Calculated properties

1. CeSbN in P4/nmm: r2SCAN meta-GGA DOS(E_F) (with SOC) 0.66 per eV per atom
2. NdPaSe4 in C2/m: r2SCAN+rVV10 E_form -1.74 eV atom⁻¹
3. Tl2TiBr6 in P2_1/c: r2SCAN+rVV10 principal EFG component V_zz at the Tl site 4.26 ×10²¹ V/m², thallium electric field gradient (EFG) asymmetry parameter 0.49, principal EFG component V_zz at the Ti site 0.29 ×10²¹ V/m², titanium electric field gradient (EFG) asymmetry parameter 0.39, abs(C_Q) for Ti 1.71 MHz, highest ν_NQR(Ti) 0.361 MHz
4. CsNaIn2I4 in P2/m: HSE06 hybrid DFT calculated energy band gap 2.51 eV
5. SrMg5Ag2 in Immm: r2SCAN meta-GGA density of electronic states at ε_F 0.50 per eV per atom
6. AsTeSe3 in P2_1/m: r2SCAN+rVV10 ħω_p 2.13 eV, rms band velocity at the Fermi level 4.89 ×10⁵ m/s, ρ_0 × λ 57.2 ×10⁻¹⁶ Ω m², minimum unscreened plasma frequency 0.67 eV, maximum plasma frequency 2.83 eV, ρλ product along the best axis 38.6 ×10⁻¹⁶ Ω m²
7. Pb2NbO2(SeO3)2Cl in P2_1: r2SCAN meta-GGA abs(C_Q) for Cl 5.26 MHz, highest ν_NQR(Cl) 3.01 MHz
8. TiMnRuSb in F-43m: r2SCAN meta-GGA elastic stiffness C11 381 GPa, elastic stiffness C12 136 GPa, elastic stiffness C44 116 GPa